Simulation summary

Si-I, gallium–vacancy pair moving on the silicon sublattice, path: the lowest for long-range travel, charge -1 by r2SCAN meta-GGA (remark: this method missed its lab check) → migration barrier at a hydrostatic volumetric strain of -1.5% 1.054 eV, migration barrier at a hydrostatic volumetric strain of +1.5% 1.309 eV, diffusion barrier with +2% equibiaxial strain applied in the (001) plane (most favourable orientation) 1.382 eV, migration energy at -1% strain under uniaxial stress along [110], most favorable orientation 1.085 eV, migration energy at +1% strain under uniaxial stress along [110], most favorable orientation 1.185 eV
bixbyite In2O3 (No. 206), Br_i migration, path: the lowest for long-range travel, charge +1 by r2SCAN meta-GGA (remark: a rival form or path lies close; not checked against measurements) → migration barrier at a hydrostatic volumetric strain of -1.5% 1.116 eV, migration barrier at a hydrostatic volumetric strain of +1.5% 1.092 eV, diffusion barrier with -2% equibiaxial strain applied in the (001) plane (most favourable orientation) 0.941 eV, diffusion barrier with +2% equibiaxial strain applied in the (001) plane (most favourable orientation) 1.013 eV, migration energy at -1% strain under uniaxial stress along [110], most favorable orientation 1.129 eV, migration energy at +1% strain under uniaxial stress along [110], most favorable orientation 1.153 eV
wurtzite GaN, Mn_i migration, path: the lowest for long-range travel within one plane, charge +2 by r2SCAN meta-GGA (remark: a rival form or path lies close; the supercell may bias an open shell's anisotropy; not checked against measurements) → migration barrier at a hydrostatic volumetric strain of -1.5% 1.530 eV, migration barrier at a hydrostatic volumetric strain of +1.5% 1.365 eV, migration barrier E_m (ε_biaxial = -2%, (001) plane) 1.284 eV, migration barrier E_m (ε_biaxial = +2%, (001) plane) 1.550 eV, migration energy at -1% strain under uniaxial stress along [100], most favorable orientation 1.415 eV, migration energy at +1% strain under uniaxial stress along [100], most favorable orientation 1.465 eV
corundum (Al2O3), yttrium–vacancy pair moving on the aluminum sublattice, path: the lowest for long-range travel, charge -3 by r2SCAN meta-GGA (remark: a rival form or path lies close; not checked against measurements) → migration barrier at a hydrostatic volumetric strain of -1.5% 2.593 eV, migration barrier at a hydrostatic volumetric strain of +1.5% 2.339 eV, migration barrier E_m (ε_biaxial = -2%, (001) plane) 2.589 eV, migration energy at -1% strain under uniaxial stress along [100], most favorable orientation 2.344 eV, migration energy at +1% strain under uniaxial stress along [100], most favorable orientation 2.185 eV
diamond-cubic Ge, Hf_i migration, path: the lowest for long-range travel, charge +2 by r2SCAN meta-GGA (remark: this method missed its lab check) → migration barrier at a hydrostatic volumetric strain of -1.5% 1.596 eV, migration barrier at a hydrostatic volumetric strain of +1.5% 1.425 eV, diffusion barrier with -2% equibiaxial strain applied in the (001) plane (most favourable orientation) 1.608 eV, diffusion barrier with +2% equibiaxial strain applied in the (001) plane (most favourable orientation) 1.347 eV, migration energy at -1% strain under uniaxial stress along [110], most favorable orientation 1.547 eV, migration energy at +1% strain under uniaxial stress along [110], most favorable orientation 1.480 eV
Pt (Fm-3m), Pt migration by the vacancy mechanism, path: a nearest-neighbour hop by DFT (PBEsol) (remark: this method missed its lab check) → migration barrier at a hydrostatic volumetric strain of -1.5% 1.445 eV, migration barrier at a hydrostatic volumetric strain of +1.5% 1.308 eV, diffusion barrier with -2% equibiaxial strain applied in the (111) plane (most favourable orientation) 1.350 eV, diffusion barrier with +2% equibiaxial strain applied in the (111) plane (most favourable orientation) 1.259 eV, migration energy at -1% strain under uniaxial stress along [100], most favorable orientation 1.331 eV, migration energy at +1% strain under uniaxial stress along [100], most favorable orientation 1.268 eV
rutile SnO2 (P42/mnm), Mg migration by the interstitial mechanism, path: the lowest for long-range travel along one line, charge +2 by r2SCAN meta-GGA (remark: not checked against measurements) → migration barrier at a hydrostatic volumetric strain of -1.5% 0.352 eV, migration barrier at a hydrostatic volumetric strain of +1.5% 0.275 eV, migration barrier E_m (ε_biaxial = -2%, (001) plane) 0.382 eV, migration barrier E_m (ε_biaxial = +2%, (001) plane) 0.249 eV, migration energy at -1% strain under uniaxial stress along [100], most favorable orientation 0.373 eV, migration energy at +1% strain under uniaxial stress along [100], most favorable orientation 0.360 eV
alpha-quartz SiO2, H_i migration, path: the lowest for long-range travel along one line, charge +1 by r2SCAN meta-GGA (remark: not checked against measurements) → migration barrier at a hydrostatic volumetric strain of -1.5% 0.426 eV, migration barrier at a hydrostatic volumetric strain of +1.5% 0.411 eV, migration barrier E_m (ε_biaxial = -2%, (001) plane) 0.442 eV, migration barrier E_m (ε_biaxial = +2%, (001) plane) 0.414 eV, migration energy at -1% strain under uniaxial stress along [100], most favorable orientation 0.401 eV, migration energy at +1% strain under uniaxial stress along [100], most favorable orientation 0.382 eV